Calculated properties

| formula | space group | functional | magnetic moment [μB per atom] |
|---|---|---|---|
| Mg3Cd3Mn2Te8 | P21/m | r2SCAN+rVV10 | 0.00 |
| Cs2RbAu(N3)2 | C2/m | r2SCAN+rVV10 | 0.00 |
| Ra2MgPoO6 | Fm-3m | r²SCAN | 0.00 |
| Ra2HgWO6 | I4/m | r2SCANh | 0.00 |
| LaB2O4Cl | C2 | GGA-PBEsol | 0.00 |
| Tl3GaCl5 | P-3 | GGA-PBE | 0.00 |
| BaPt | P63/mmc | r2SCAN+rVV10 | 0.00 |
| FeAlRh2O6 | P-6m2 | PBE+U | 0.00 |